First-principles data

r2SCAN+U predicts that CuO (C2/c) has a highest magnetic moment on any atom of 0.64 μ_B, a saturation magnetisation μ_0M_s of 0.00 T and a ferromagnetic stabilization energy relative to the lowest competing magnetic order of -63 meV per magnetic atom. In the lab, CuO (phase not stated) shows an ordered moment of 0.68 μB (for Cu, very low temperature). r2SCAN+U predicts that Ni2O3 (C2/m) has a highest magnetic moment on any atom of 1.65 μ_B, a saturation magnetisation μ_0M_s of 0.00 T and a ferromagnetic stabilization energy relative to the lowest competing magnetic order of -13 meV per magnetic atom. DFT (r2SCAN) predicts that Hf4V3C3Cl7F (P3m1, No. 156) has a highest magnetic moment on any atom of 2.37 μ_B, a saturation magnetisation μ_0M_s of 0.00 T, an absolute spin polarisation at the Fermi level of 0.00 % and a ferromagnetic stabilization energy relative to the lowest competing magnetic order of -144 meV per magnetic atom. r2SCAN+U gives Ba4SrFeOs2O12 (R-3m, No. 166) a highest magnetic moment on any atom of 3.97 μ_B, a saturation magnetisation μ_0M_s of 0.00 T, an absolute spin polarisation at the Fermi level of 0.00 % and a ferromagnetic stabilization energy relative to the lowest competing magnetic order of -90 meV per magnetic atom.